crystal; symmetry; theory; formation energy from the elements [eV atom⁻¹]
BePb2S3; Immm; r²SCAN; -0.51